Relaxed structures from a DFT study of the reaction PH3(g) → PH2* + H* (dissociative adsorption; PH2 goes to the Si atom and H to the Ge atom) at the two atoms of one dimer (bare Si and bare Ge) on clean Si(001)-2×1

They can include metastable forms and reference structures, such as a clean host or a free molecule. Learned potentials proposed many of the starting structures, and made any amorphous part.

A slab (GeH35PSi111), relaxed in r2SCAN+rVV10 with the first 64 atoms held:
148
Lattice="15.3748 0 0 0 15.3748 0 0 0 25" pbc="T T F"
H 1.922 0.789 6
H 5.766 0.789 6
H 9.609 0.789 6
H 13.453 0.789 6
H 1.922 3.055 6
H 5.766 3.055 6
H 9.609 3.055 6
H 13.453 3.055 6
H 1.922 4.633 6
H 5.766 4.633 6
H 9.609 4.633 6
H 13.453 4.633 6
H 1.922 6.899 6
H 5.766 6.899 6
H 9.609 6.899 6
H 13.453 6.899 6
H 1.922 8.476 6
H 5.766 8.476 6
H 9.609 8.476 6
H 13.453 8.476 6
H 1.922 10.742 6
H 5.766 10.742 6
H 9.609 10.742 6
H 13.453 10.742 6
H 1.922 12.32 6
H 5.766 12.32 6
H 9.609 12.32 6
H 13.453 12.32 6
H 1.922 14.586 6
H 5.766 14.586 6
H 9.609 14.586 6
H 13.453 14.586 6
Si 1.922 1.922 6.968
Si 5.766 1.922 6.968
Si 9.609 1.922 6.968
Si 13.453 1.922 6.968
Si 1.922 5.766 6.968
Si 5.766 5.766 6.968
Si 9.609 5.766 6.968
Si 13.453 5.766 6.968
Si 1.922 9.609 6.968
Si 5.766 9.609 6.968
Si 9.609 9.609 6.968
Si 13.453 9.609 6.968
Si 1.922 13.453 6.968
Si 5.766 13.453 6.968
Si 9.609 13.453 6.968
Si 13.453 13.453 6.968
Si 0 1.922 8.327
Si 3.844 1.922 8.327
Si 7.687 1.922 8.327
Si 11.531 1.922 8.327
Si 0 5.766 8.327
Si 3.844 5.766 8.327
Si 7.687 5.766 8.327
Si 11.531 5.766 8.327
Si 0 9.609 8.327
Si 3.844 9.609 8.327
Si 7.687 9.609 8.327
Si 11.531 9.609 8.327
Si 0 13.453 8.327
Si 3.844 13.453 8.327
Si 7.687 13.453 8.327
Si 11.531 13.453 8.327
Si 3.89 0 9.673
Si 7.649 0 9.675
Si 11.57 0.002 9.691
Si 15.338 0 9.693
Si 3.878 3.843 9.694
Si 7.65 3.844 9.693
Si 11.569 3.844 9.678
Si 15.329 3.843 9.674
Si 3.89 7.687 9.674
Si 7.652 7.688 9.678
Si 11.57 7.685 9.692
Si 15.337 7.687 9.695
Si 3.878 11.531 9.692
Si 7.651 11.531 9.692
Si 11.573 11.53 9.673
Si 15.329 11.532 9.673
Si 1.94 0 10.938
Si 9.601 0 10.942
Si 1.903 3.843 10.941
Si 1.94 7.688 10.939
Si 9.604 7.686 10.947
Si 1.903 11.531 10.939
Si 9.624 11.529 10.941
Si 9.619 3.845 10.951
Si 5.768 0.001 11.124
Si 13.451 3.842 11.125
Si 5.769 7.688 11.125
Si 13.452 11.533 11.123
Si 13.453 -0.001 11.156
Si 5.764 3.844 11.157
Si 13.45 7.688 11.161
Si 5.762 11.532 11.152
Si 1.921 1.92 12.267
Si 9.605 1.92 12.271
Si 1.921 5.767 12.267
Si 9.603 5.766 12.28
Si 1.919 9.609 12.266
Si 9.608 9.605 12.263
Si 1.919 13.453 12.266
Si 9.611 13.456 12.258
Si 5.766 1.908 12.549
Si 13.448 1.933 12.549
Si 5.766 5.779 12.549
Si 5.769 9.599 12.544
Si 13.442 9.627 12.549
Si 13.441 13.439 12.548
Si 5.768 13.467 12.545
Si 13.45 5.748 12.551
Si 3.739 1.809 13.8
Si 7.789 1.809 13.807
Si 0.103 2.032 13.8
Si 11.42 2.024 13.803
Si 11.423 5.625 13.799
Si 0.104 5.652 13.802
Si 3.738 5.88 13.799
Si 7.782 5.887 13.817
Si 3.741 9.498 13.795
Si 7.81 9.507 13.768
Si 0.099 9.72 13.798
Si 11.414 9.771 13.797
Si 0.099 13.341 13.798
Si 11.415 13.329 13.803
Si 3.74 13.569 13.798
Si 7.815 13.552 13.761
Si 2.867 3.844 14.532
Si 8.658 3.847 14.538
Si 0.977 7.688 14.532
Si 2.863 11.533 14.523
Si 0.978 15.373 14.534
Si 10.547 15.362 14.519
Ge 10.569 7.7 14.605
Si 8.546 11.531 14.744
Si 8.325 15.356 15.238
Si 3.203 0 15.262
Si 0.644 3.842 15.256
Si 10.881 3.829 15.255
Si 3.203 7.69 15.258
Si 8.262 7.71 15.276
Si 0.643 11.531 15.25
Si 10.903 11.545 15.31
P 7.607 11.55 16.834
H 6.199 11.571 16.905
H 7.953 12.651 17.638
H 7.923 10.454 17.658
